DFT results

optB88-vdW predicts that a neutral Vac(Te) center in HfSnS2Te2 (P-3m1) (24-atom host supercell) has a density of states within about 0.4 eV of the Fermi level of 0.382 states/eV per atom.
DFT-PBEsol gives a neutral Vac(Br) center (15-fold site) in Sr7H12Br2 (P-6) (pure-element reservoirs, 63-atom supercell) (remark: doubtful: a label or description may not fit the structure that was computed) a formation energy of 4.01 eV.